DFT results

At the DFT-PBE level, Hf$_{Ti}$ in ilmenite CoO$_{3}$Ti (1 of 8 replaced) shows a total magnetic moment per cell of 24 μ_B and a maximum local spin moment of 2.458 μ_B.
At the PBEsol+D3(BJ) level, Sb substituting for Si in SiSSe in P3m1 (1 in 9) (remark: doubtful) shows a total magnetic moment per cell of 0.379 μ_B and a maximum local spin moment of 0.038 μ_B.
According to DFT-PBE, Sb substituting for Si (site 1 of 2) in GeSi3O8 in Cmmm (1 in 6) (remark: doubtful) has a total magnetic moment per cell of 0.249 μ_B and a maximum local spin moment of 0.080 μ_B.
According to DFT-r2SCAN, V$_{In}^{0}$ in BiInO$_{3}$ in R32, #155 (cell size N$_{atoms}$ = 30) (remark: doubtful) has a total magnetic moment per cell of 0.125 μ_B and a maximum local spin moment of 0.018 μ_B.
According to rev-vdW-DF2, Ta substituting for W in WMoO6 in Pm (1 in 4) has a total magnetic moment per cell of 1 μ_B and a maximum local spin moment of 0.474 μ_B.
At the LAK level, V$_{Cs}^{0}$ (site 2 of 2) in Br$_{3}$Cs$_{2}$I$_{3}$Mg$_{2}$ in P$\bar{6}$m2, #187 (cell size N$_{atoms}$ = 30) (remark: doubtful: the moment doesn't fit the electron count, so bands are partly filled on this k-mesh) shows a total magnetic moment per cell of 0.750 μ_B and a maximum local spin moment of 0.067 μ_B.
At the BLYP level, Hf$_{V}$ in F$_{3}$V in R$\bar{3}$c, #167 (x_Hf = 25%) shows a total magnetic moment per cell of 7 μ_B and a maximum local spin moment of 2.241 μ_B.
At the DFT (LDA) level, Sb substituting for Mo in WMoS4 in P-6m2 (1 in 4) (remark: doubtful) shows a total magnetic moment per cell of 0.187 μ_B and a maximum local spin moment of 0.031 μ_B.
According to DFT (LDA), a neutral F vacancy in cubic K2SiF6 in Fm-3m (36-atom cell) has a total magnetic moment per cell of 1 μ_B and a maximum local spin moment of 0.718 μ_B.
According to r2SCAN+D3(BJ), V$_{Sc}^{0}$ (site 1 of 4) in Al$_{2}$GaInN$_{12}$Sc$_{8}$ in P$\bar{1}$, #2 (cell size N$_{atoms}$ = 24) (remark: doubtful: the moment doesn't fit the electron count, so bands are partly filled on this k-mesh) has a total magnetic moment per cell of 2.763 μ_B and a maximum local spin moment of 0.524 μ_B.
At the DFT-PBE level, La substituting for Ce in CeAuSn in P63mc (25% La) shows a total magnetic moment per cell of 3.021 μ_B and a maximum local spin moment of 0.927 μ_B.
According to DFT (LDA), a neutral N vacancy (next to 1 Ge and 2 Si) in Ge3Si3N8 in R3 (28-atom cell) has a total magnetic moment per cell of 0.999 μ_B and a maximum local spin moment of 0.177 μ_B.
According to DFT (LDA), Fe$_{Mo}$ (site 3 of 4) in ordered MoS$_{1.25}$Se$_{0.75}$ in P3m1, #156 (x_Fe = 8.33%) (remark: doubtful) has a total magnetic moment per cell of 2 μ_B and a maximum local spin moment of 1.268 μ_B.
At the DFT-PBE level, P$_{C}$ in a sheet of C (x_P = 5.56%) shows a total magnetic moment per cell of 1 μ_B and a maximum local spin moment of 0.063 μ_B.
According to PBE+D3, Bi substituting for Se in MgCd2SeTe2 in P3m1 (1 in 4) has a total magnetic moment per cell of 1 μ_B and a maximum local spin moment of 0.496 μ_B.
At the PW91 level, V$_{Ga}^{0}$ (6-fold site) in AlGa$_{2}$InO$_{6}$ in Cm, #8 (cell size N$_{atoms}$ = 30) shows a total magnetic moment per cell of 3 μ_B and a maximum local spin moment of 0.627 μ_B.